TM run on KMnTe2 (I-4m2) finished: total magnetic moment per atom = 1.00 μB/atom
DFT-r2SCAN run on Hf2MnRh (Fm-3m), (110)-oriented surface, slab thickness = 6.7 Å finished: total magnetic moment per atom = 0.44 μB/atom
r²SCAN+rVV10 run on TiFe2Al5 (I4/mmm) finished: total magnetic moment per atom = 0.55 μB/atom
optB86b-vdW run on MnCoO4 (C2/m) (remark: doubtful) finished: total magnetic moment per atom = 0.33 μB/atom
DFT-PBEsol run on TiFePt2, (100) film, about 8 Å thick ({110} on the underlying tetragonal axes), with Ni for the outermost Fe (remark: doubtful) finished: total magnetic moment per atom = 0.26 μB/atom
DFT (LDA) run on VTeSe4 (C2/m), sheet, 4 layers finished: total magnetic moment per atom = 0.17 μB/atom
DFT-HSE06 run on Ru3Co2Cu (Amm2) finished: total magnetic moment per atom = 0.80 μB/atom
DFT-r2SCAN run on MnBiO4 (Cmmm), (010)-oriented surface, slab thickness = 13.5 Å finished: total magnetic moment per atom = 0.50 μB/atom
DFT-PBEsol run on HfZr3VN5 (I4mm), (110) surface, 6.7 Å film (remark: not the ground state) finished: total magnetic moment per atom = 0.07 μB/atom
DFT-HSE06 run on Co2TlSe2 (I4/mmm), (101)-oriented surface, slab thickness = 7.3 Å (remark: doubtful: the run may have ended in a false, metastable or unconverged electronic or spin state) finished: total magnetic moment per atom = 0.00 μB/atom
DFT-PBEsol run on Co8ZnCdSi6 (R3) finished: total magnetic moment per atom = 0.19 μB/atom
HSE12 run on Fe4IrAl5, (110) film, thickness ~8 Å, Ga replacing the outermost Al atoms finished: total magnetic moment per atom = 1.03 μB/atom
DFT-PBEsol run on WCo8 (I4/mmm) finished: total magnetic moment per atom = 0.99 μB/atom
DFT-HSE06 run on FeGeO3 clinopyroxene (C2/c), (001) surface, 10.0 Å film finished: total magnetic moment per atom = 0.80 μB/atom
DFT-HSE06 run on DyCuSb2 (P4/nmm) finished: total magnetic moment per atom = 1.17 μB/atom
DFT-PBEsol run on Cr2Ti4TaNbN8 (C2/m) finished: total magnetic moment per atom = 0.17 μB/atom
DFT-PBEsol run on NiBi2O6 (P42/mnm), (001) surface, 14.7 Å film finished: total magnetic moment per atom = 0.07 μB/atom
r²SCAN+SOC run on CoPt, (001) film, ca. 7 Å thick finished: total magnetic moment per atom = 1.13 μB/atom
HSE12s run on Co5CuGa4 (P4/mmm), (110)-oriented surface, slab thickness = 8.0 Å finished: total magnetic moment per atom = 0.90 μB/atom
DFT-PBEsol run on MnCoGe (P6_3/mmc) finished: total magnetic moment per atom = 0.93 μB/atom [experimental value: saturation moment per atom 0.92 μB (Ni2In type, approximate)]
DFT-HSE06 run on Cs2KCrBr6 (Fm-3m), (110) surface, 7.9 Å film finished: total magnetic moment per atom = 0.30 μB/atom
PBEsol+SOC run on WHfTiS6 (P312) finished: total magnetic moment per atom = 0.11 μB/atom
DFT-r2SCAN run on MnCuFeGe3 (Imma) finished: total magnetic moment per atom = 0.74 μB/atom
DFT-r2SCAN run on BaCo6As4 (I4/mmm), (101)-oriented surface, slab thickness = 3.7 Å finished: total magnetic moment per atom = 0.82 μB/atom